{"compound": "ordered Ga0.5Al0.5N", "space_group": "#8", "system": "neutral Ga_i, 48-atom simulation cell", "method": "DFT-HSE06", "computed widest gap near the Fermi level [eV]": 1.475, "computed gap between filled and empty levels [eV]": 1.102, "net spin moment of the cell [μB]": 1, "largest spin moment on one atom [μB]": 0.070}
{"compound": "Hf2N2ClBr", "space_group": "#160", "system": "2D slab, 1 monolayer", "method": "PET-OMat-S+D3(BJ) (machine-learned potential)", "cleavage energy [J/m²]": 0.31}